TaFe4Co (space group F-43m, #216) | DFT (r2SCAN) | CIELAB lightness: 82 | color coordinate a*: -4 | b* value: 8 | chroma in the CIE L*a*b* colour space: 9
La2CoAuC (space group P4/mmm) | DFT (r2SCAN) | CIELAB lightness: 78 | color coordinate a*: -2 | b* value: 7 | chroma in the CIE L*a*b* colour space: 8
InTaSe2 (space group P-6m2) | DFT (r2SCAN) | CIELAB lightness: 66 | color coordinate a*: 1 | b* value: -12 | chroma in the CIE L*a*b* colour space: 12
Sc5CuGa4 (space group P4/mmm) | DFT (r2SCAN) | CIELAB lightness: 78 | color coordinate a*: 0.00 | b* value: 1 | chroma in the CIE L*a*b* colour space: 1
La2Mg3Pd2 (space group C2/m, #12) | DFT (r2SCAN) | CIELAB lightness: 83 | color coordinate a*: -2 | b* value: 8 | chroma in the CIE L*a*b* colour space: 8
Rh2CdGa (space group P4/mmm) | DFT (r2SCAN) | CIELAB lightness: 78 | color coordinate a*: -1 | b* value: 1 | chroma in the CIE L*a*b* colour space: 1
PdPtCuGe (space group F-43m) | DFT (r2SCAN) | CIELAB lightness: 76 | color coordinate a*: 5 | b* value: 17 | chroma in the CIE L*a*b* colour space: 17
Ca4PdIn (space group C2/c, #15) | DFT (r2SCAN) | CIELAB lightness: 84 | color coordinate a*: -1 | b* value: 7 | chroma in the CIE L*a*b* colour space: 7
TiAg2Zn4 (space group Cmmm, #65) | DFT (r2SCAN) | CIELAB lightness: 84 | color coordinate a*: 4 | b* value: -3 | chroma in the CIE L*a*b* colour space: 5
Mg2NiPd (space group P4/mmm) | DFT (r2SCAN) | CIELAB lightness: 80 | color coordinate a*: 1 | b* value: 5 | chroma in the CIE L*a*b* colour space: 5
ScNiRuGa (space group F-43m, #216) | DFT (r2SCAN) | CIELAB lightness: 72 | color coordinate a*: 4 | b* value: -2 | chroma in the CIE L*a*b* colour space: 4
Sc5NiPt4 (space group P4/mmm, #123) | DFT (r2SCAN) | CIELAB lightness: 75 | color coordinate a*: 3 | b* value: 30 | chroma in the CIE L*a*b* colour space: 30
Mg3PtAl3Si2 (space group P-62m, #189) | DFT (r2SCAN) | CIELAB lightness: 81 | color coordinate a*: 3 | b* value: 4 | chroma in the CIE L*a*b* colour space: 5
HfNi7As2 (space group I4/mmm, #139) | DFT (r2SCAN) | CIELAB lightness: 81 | color coordinate a*: 0.00 | b* value: 4 | chroma in the CIE L*a*b* colour space: 4
YSc2Mg (space group P4mm, #99) | DFT (r2SCAN) | CIELAB lightness: 78 | color coordinate a*: -3 | b* value: 2 | chroma in the CIE L*a*b* colour space: 4
ZrIn (space group P4/mmm, #123) | DFT (r2SCAN) | CIELAB lightness: 73 | color coordinate a*: 4 | b* value: 0.00 | chroma in the CIE L*a*b* colour space: 4
MgIr2Ga3 (space group Cmmm, #65) | DFT (r2SCAN) | CIELAB lightness: 71 | color coordinate a*: 5 | b* value: 21 | chroma in the CIE L*a*b* colour space: 22
HfIrGe (space group P-62m, #189) | DFT (r2SCAN) | CIELAB lightness: 75 | color coordinate a*: 1 | b* value: 2 | chroma in the CIE L*a*b* colour space: 2
Mg2Au8Ga (space group Immm, #71) | DFT (r2SCAN) | CIELAB lightness: 87 | color coordinate a*: 1 | b* value: 4 | chroma in the CIE L*a*b* colour space: 4
Mn2PtZn (space group F-43m, #216) | DFT (r2SCAN) | CIELAB lightness: 73 | color coordinate a*: -3 | b* value: 4 | chroma in the CIE L*a*b* colour space: 5
Zr2MnRh (space group P4/mmm, #123) | DFT (r2SCAN) | CIELAB lightness: 79 | color coordinate a*: 1 | b* value: 10 | chroma in the CIE L*a*b* colour space: 10
Y5AuAl4 (space group P4/mmm, #123) | DFT (r2SCAN) | CIELAB lightness: 81 | color coordinate a*: 1 | b* value: 2 | chroma in the CIE L*a*b* colour space: 2
Sc3AgN (space group I4/mcm, #140) | DFT (r2SCAN) | CIELAB lightness: 71 | color coordinate a*: -1 | b* value: 3 | chroma in the CIE L*a*b* colour space: 3
Ru5Pt (space group P-62m, #189) | DFT (r2SCAN) | CIELAB lightness: 88 | color coordinate a*: 1 | b* value: 0.00 | chroma in the CIE L*a*b* colour space: 1
ZrRh4Sn6 (space group I-42m, #121) | DFT (r2SCAN) | CIELAB lightness: 76 | color coordinate a*: -2 | b* value: -1 | chroma in the CIE L*a*b* colour space: 2
YbTi2Al20 (space group Fd-3m) | DFT (r2SCAN) | CIELAB lightness: 87 | color coordinate a*: 0.00 | b* value: 1 | chroma in the CIE L*a*b* colour space: 1
ScPt (space group Pnma) | DFT (r2SCAN) | CIELAB lightness: 76 | color coordinate a*: -4 | b* value: 2 | chroma in the CIE L*a*b* colour space: 4
Ca2BiSb2 (space group P4/mbm, #127) | r²SCAN+rVV10 | CIELAB lightness: 77 | color coordinate a*: -4 | b* value: 1 | chroma in the CIE L*a*b* colour space: 4
Zr2NiP2 (space group P63/mmc, #194) | DFT (r2SCAN) | CIELAB lightness: 79 | color coordinate a*: -7 | b* value: 10 | chroma in the CIE L*a*b* colour space: 12
Ni6SnAs (space group P4/mmm, #123) | DFT (r2SCAN) | CIELAB lightness: 83 | color coordinate a*: 1 | b* value: 10 | chroma in the CIE L*a*b* colour space: 10
SrIrIn6 (space group P4/mmm, #123) | DFT (r2SCAN) | CIELAB lightness: 80 | color coordinate a*: 0.00 | b* value: -3 | chroma in the CIE L*a*b* colour space: 3
Sc4ZrNi (space group P4/mmm, #123) | DFT (r2SCAN) | CIELAB lightness: 74 | color coordinate a*: 2 | b* value: 4 | chroma in the CIE L*a*b* colour space: 4